Simulation summary

Within PBE, triclinic Ge3 N4 O2 Si1 in P1 is found to have a mean electron effective mass of 0.37 m_e.

Within PBEsol, monoclinic Ge3 Ni4 Pt4 Si5 in Pm is found to have a formation energy of -0.6 eV/atom.